Task: estimate the DFT-LDA result for zinc-doped Hf₀.₅Zr₀.₅O₂ in the polar Pca2_1 phase, Zn on 3.12% of cation sites with compensating V_O on 1.56% of O sites (ε = 0% (biaxial), (001) film, Zr₁₆Hf₁₅ZnO₆₃ SQS supercell, uniform P reversal, oxygen moving across the cation planes via a Pbcm structure) (remark: not checked against measurements).
Answer: switching barrier E_b 143.2 meV per formula unit, energy difference between the reversed and initial states at fixed dopant positions 0.5 meV per formula unit and P_s = ΔP/2 along the c axis 66.3 μC/cm²

Q: What does HSE06 on r²SCAN+rVV10 geometries give for polar orthorhombic (Pca21) HfO2 with Be on 3.12% of the cation sites and compensating vacancies on 1.56% of the O sites ((001) film at -2% biaxial strain, one quasi-random Hf31BeO63 cell, uniform polarization reversal through the tetragonal structure) (remark: not checked against measurements; the tetragonal structure is distorted)?
A: The switching barrier E_b is 53.4 meV per formula unit.

Task: estimate the DFT-LDA result for wurtzite GaN with Mg on 18.8% of the cation sites and compensating vacancies on 6.25% of the N sites (stress-free, one quasi-random Ga39Mg9N45 cell, lowest unconstrained path found for polarization reversal in 48 formula units) (remark: not checked against measurements).
Answer: switching barrier E_b 85.6 meV per formula unit

Q: What does DFT (PBEsol) give for polar orthorhombic (Pca21) Hf0.5Zr0.5O2 with Sr on 3.12% of the cation sites, compensating vacancies on 1.56% of the O sites and uncompensated vacancies on 1.56% of the O sites (stress-free, one quasi-random Zr16Hf15SrO62 cell, uniform polarization reversal through the tetragonal structure) (remark: not checked against measurements)?
A: The switching barrier E_b is 52.7 meV per formula unit, the energy difference between the reversed and initial states at fixed dopant positions is 28.2 meV per formula unit and the P_s = ΔP/2 along the c axis is 48.9 μC/cm².